InSb$_2$O$_4$Br [P4/mmm], neutral H interstitial, vs. pure elements, 32 atoms/cell | SevenNet-0 (machine-learned potential) | E$_{form}$ 0.37 eV
Mg$_2$Pb$_2$SnS$_5$ [R3m] | DFT (PBEsol) | lowest Γ-point phonon frequency excluding acoustic modes (imaginary reported as negative) 37.85 1/cm
V$_2$NiCu [P4/mmm] | MACE-MPA-0 (machine-learned potential) (remark: without LO-TO splitting) | highest Γ-point phonon frequency 233 1/cm
Zr$_3$O [P6$_3$22], Se substituting for O, on 1 of 6 sublattice sites | HSE06 hybrid DFT | density of states within about 0.4 eV of the Fermi energy 0.462 states/eV per atom
Rh5Ge2Si [Pbam], (100) surface, 5.4 Å film | DFT (PBEsol) | density of states within about 0.2 eV of the Fermi energy 0.903 states/eV per atom
InBi [P4/nmm], Te substituting for Bi, on 1 of 16 sublattice sites | r2SCAN meta-GGA (remark: doubtful: it relaxed to a cell whose proportions differ from the given one's by over 8%) | density of states within about 0.4 eV of the Fermi energy 0.276 states/eV per atom
Ba$_2$InO$_3$F (100) [P4/nmm], slab thickness = 10.4 Å | sX-LDA | valence band maximum below the vacuum level 4.90 eV
FePO$_4$ [C222$_1$], Al substituting for Fe, on 1 of 4 sublattice sites | DFT-LDA (remark: not the ground state) | total magnetization of the cell 15 Bohr magnetons | largest on-site spin moment 4.073 Bohr magnetons
Ga$_2$Al$_3$P$_5$ [R3m], Si substituting for Ga (site 1 of 2), x_Si = 25% | r2SCAN meta-GGA | lattice parameter a 3.873 Å | length of lattice vector c 46.71 Å | doped-site bond distance d$_{avg}$, averaged over the 4 nearest neighbours 2.297 Å | ΔV$_{atom}$/V$_{atom}$ -0.767 %
Y$_3$ScAl$_4$ (110) [P4/mmm], slab thickness = 12.4 Å | DFT (PBEsol) | E$_{surf}$ 1.28 J/m²
SrGaSi [P$\bar{6}$m2], Al substituting for Ga, on 1 of 8 sublattice sites | r²SCAN+SOC (remark: doubtful: it includes the strain energy of another functional's geometry) | energy of substitution 0.28 eV
B$_4$N$_3$P [Amm2], Si substituting for P, on 1 of 8 sublattice sites | DFT (PBEsol) | computed HOMO-LUMO gap 0.000 eV